DFT results

r2SCAN with spin-orbit coupling, by independent particles and with the shift to HSE06's gap gives CsORb [#12] (gap: HSE06, wavelength: 589, thickness: 500) a difference in optical absorption threshold between polarizations including spin-orbit interaction of 0.36 eV, a linear absorption coefficient at a wavelength of 589 nm including spin-orbit effects of 0.00 per μm, a maximum theoretical photovoltaic efficiency of a 500 nm thick absorber layer including spin-orbit coupling of 8.3 % and an ion-clamped dielectric constant (independent-particle approximation, SOC included) of 3.69.